Calculated properties

Within r2SCAN, MnWN₂ (space group P6₃/mmc, no. 194) is found to have a bulk modulus of 275 GPa.
Within r2SCAN, MgTi₂Cu₂P₄ (space group P3̄m1, no. 164) is found to have a bulk modulus of 118 GPa.
Within r2SCAN+rVV10, beta-GaS (space group P63/mmc) is found to have a bulk modulus of 36 GPa. Measurements on it find a bulk modulus of 37 GPa.
Within r2SCAN, beta-TiFeH (space group Pmma, no. 51) is found to have a bulk modulus of 135 GPa.
Pb₂CoTaO₆ (space group Fm3̄m, no. 225) was studied in r2SCAN, where its bulk modulus equals 195 GPa.
Within r2SCAN, RbCu₂I₃ (space group Cmcm, no. 63) is found to have a bulk modulus of 14 GPa.
Nb₂CoB₂ (space group Immm, no. 71) was studied in r2SCAN, where its bulk modulus equals 275 GPa.
Na₂(NO₂)(NO₃) (space group P1, no. 1) was studied in r2SCAN, where its bulk modulus equals 22 GPa.